DFT results

crystal & space group & system & theory & result \\
\hline
Ta4Cr3C7 & R3 & F substituting for C (site 3 of 3), 14.3% F & r2SCAN & lattice constant a 8.195 Å; lattice constant c 7.746 Å; mean distance from the doped site to its 6 nearest neighbours 2.427 Å; change in volume per atom 2.664 % \\
Sr$_{2}$Ba$_{2}$P$_{2}$O & I4/mmm & (100) facet, 12.1 Å film & SevenNet-l3i5 (machine-learned potential) & surface energy 0.57 J/m² \\
Ga$_{3}$LaMg$_{4}$ & P4/mmm & neutral Ga vacancy (9-fold site), 32-atom cell & PBEsol & density of states within about 0.4 eV of the Fermi level 0.413 states/eV per atom \\
YScZnIn & F-43m & - & PET-OMat-S (machine-learned potential) & volume 22.9 Å³ per atom \\